Compound, Space group, System, Functional, Result
InSe2, "C2/m, no. 12", -, DD-RSH-CAM with spin-orbit coupling, calculated band gap E_g 1.02 eV
CuRbS4, "C2/c, no. 15", element: Cu, harmonic phonons in HSE06 (as a correction to r2SCAN's), minimum Γ-point optical mode frequency with the HSE06 hybrid functional (imaginary modes negative) 28 cm⁻¹; highest zone-centre mode wavenumber from HSE06 neglecting LO/TO splitting 488 cm⁻¹; HSE06 frequency of the lowest cell-doubling zone-boundary mode (imaginary modes shown as negative) -12 cm⁻¹; HSE06 maximum phonon frequency ω_max 488 cm⁻¹
Hf4V3C3Cl7F, P3m1, -, r2SCAN, volume 17.9 Å^3/atom
PdTl2As4Se8 (130), "Cm, no. 8", -, r2SCAN+rVV10, specific surface energy 0.31 J m⁻²